crystal  case  theory  remark  absolute height of the 1st of 3 peaks in the oxygen K-edge absorption spectrum [Mb]  cross section at the 2nd of 3 maxima in the O K-edge NEXAFS [Mb]  O K-edge absorption cross section at the 3rd of 3 peaks [Mb]
glassy InGaZnO$_{4}$  O atom (neighbours Ga at 1.85 Å (which has 4 O), Zn at 2.01 Å (4 O), Ga at 2.09 Å (5 O), Zn at 2.21 Å (5 O); 3.75 Å from the defect) at an O vacancy (charge 0; the missing O was bonded to 2 In and 1 Zn; nearest metals In at 1.8 Å, In at 1.8 Å, Zn at 2.9 Å, Zn at 3.4 Å and Ga at 3.6 Å), broadening of 1 eV, energy axis shifted so the ZnO peak matches experiment  LAK with a full core hole on r2SCAN geometries  not checked against measurements; a learned potential made the glass  1.06  0.90  0.45